Computed values

rutile titanium dioxide (space group P42/mnm), +2.25% isotropic strain within the (001) plane | PBE | out-of-plane strain ε⊥ for the (001) orientation: -1.247 %
tetragonal SiGe3 (space group P-4m2), -2% isotropic strain within the (001) plane | PBEsol | out-of-plane strain ε⊥ for the (001) orientation: 1.523 %
tetragonal WMoO6 (space group P4mm), -2.4% isotropic strain within the (001) plane | PBE | out-of-plane strain ε⊥ for the (001) orientation: 5.015 %
Z-phase CrNbN, -0.5% isotropic strain within the (001) plane | PBE | out-of-plane strain ε⊥ for the (001) orientation: 0.287 %
tetragonal Ti3Zr2N5 (space group I4/mmm), -1.5% isotropic strain within the (001) plane | PBEsol | out-of-plane strain ε⊥ for the (001) orientation: 0.650 %
tetragonal Ni2FeGe (space group P4/mmm), +2% isotropic strain within the (001) plane | PBEsol (remark: not the ground state) | out-of-plane strain ε⊥ for the (001) orientation: -1.912 %
Fe3C2 (space group I4/mmm), +0.5% biaxial strain in the (001) plane | PBE | out-of-plane strain ε⊥ for the (001) orientation: -0.277 %
tetragonal NiPdFe6 (space group P4/mmm), -1.5% isotropic strain within the (001) plane | PBEsol | out-of-plane strain ε⊥ for the (001) orientation: 2.831 %
anatase HfO2 (space group I41/amd), -1% biaxial strain in the (001) plane | PBEsol | out-of-plane strain ε⊥ for the (001) orientation: 1.324 %
Fe3Ni2 (space group P4/mmm), +1.2% biaxial strain in the (001) plane | PBE | out-of-plane strain ε⊥ for the (001) orientation: -1.213 %
tetragonal Fe2SSe (space group P4/nmm), -1.5% isotropic strain within the (001) plane | rev-vdW-DF2 (remark: doubtful) | out-of-plane strain ε⊥ for the (001) orientation: 1.541 %
Bi2Sb2S3Te3 (space group R3m), +2% biaxial strain in the (001) plane | PBE+D3(BJ) | out-of-plane strain ε⊥ for the (001) orientation: -2.269 %
tetragonal Nb2BiK3O9 (space group P4mm), +2.4% isotropic strain within the (001) plane | PBE | out-of-plane strain ε⊥ for the (001) orientation: -0.515 %
BaPd2CTe (space group P4mm), -3% biaxial strain in the (001) plane | PBEsol | out-of-plane strain ε⊥ for the (001) orientation: 3.660 %
Ba2TiTaO6 (space group P4/mmm), -2% biaxial strain in the (001) plane | PBEsol | out-of-plane strain ε⊥ for the (001) orientation: 1.357 %
tetragonal Sn3Mg5Na2 (space group I4/mmm), +2.25% isotropic strain within the (001) plane | PBEsol | out-of-plane strain ε⊥ for the (001) orientation: -2.869 %
theta-Ga2Cu, -0.75% isotropic strain within the (001) plane | PBEsol | out-of-plane strain ε⊥ for the (001) orientation: 0.471 %
tetragonal Al2Ru (space group I4/mmm), -0.5% isotropic strain within the (001) plane | PBEsol | out-of-plane strain ε⊥ for the (001) orientation: 0.418 %
Sr2HfTiO6 (space group I4/m), -1.5% biaxial strain in the (001) plane | PBEsol | out-of-plane strain ε⊥ for the (001) orientation: 0.983 %
tetragonal AlGaScN3 (space group I4mm), -2% isotropic strain within the (001) plane | PBEsol | out-of-plane strain ε⊥ for the (001) orientation: 1.877 %
Fe2Pt3Ni3 (space group P-4m2), -2% biaxial strain in the (001) plane | PBEsol | out-of-plane strain ε⊥ for the (001) orientation: 2.239 %
tetragonal GeSiC2 (space group P-4m2), -1.5% isotropic strain within the (001) plane | PBE | out-of-plane strain ε⊥ for the (001) orientation: 0.981 %
orthorhombic zinc germanium nitride (space group Pna21), -1.5% isotropic strain within the (001) plane | PBEsol (remark: doubtful) | out-of-plane strain ε⊥ for the (001) orientation: 0.780 %
rutile NiF2 (space group P42/mnm), +0.8% biaxial strain in the (001) plane | PBEsol | out-of-plane strain ε⊥ for the (001) orientation: -0.733 %